Calculated properties

wurtzite ZnO in P63mc, N substituting for O, 1 in 18
functional: DFT-PBE
energy of substitution: 4.56 eV

(11-20)-oriented Sn2CGe surface in R3m, rhombohedral, slab thickness = 5.8 Å
functional: DFT-PBE
CBM depth below vacuum: 4.13 eV

ordered NiGe0.25Si0.75 in Pmm2, orthorhombic, As on the Si site (As_{Si}) (next to 6 Ni and 4 Si), As doping level: 8.33%
functional: LAK
near-Fermi-level density of states (DOS, window half-width ≈ 0.4 eV): 0.327 states/eV per atom

CaMg3CdO5 in Imm2, orthorhombic
functional: DFT-PBEsol
enthalpy of formation: -2.42 eV per atom

(100)-oriented ordered In0.5Al0.5P surface in P-4m2, tetragonal, slab thickness = 6.0 Å
functional: HSE06@PBE
CBM depth below vacuum: 4.62 eV

(010)-oriented Ti2CrN3 surface in Immm, orthorhombic, slab thickness = 4.2 Å
functional: DFT-PBE
vacuum work function: 3.35 eV

Mo3ReS8 in Cm, sheet, 1 layer
functional: r²SCAN+rVV10
calculated energy band gap: 0.00 eV

(110)-oriented rock-salt strontium monotelluride surface, slab thickness = 11.9 Å
functional: PBE0@PBE
IP: 4.92 eV